## SSeTi, sheet
LDA results
density of states within about 0.2 eV of the Fermi level: 0.285 states/eV per atom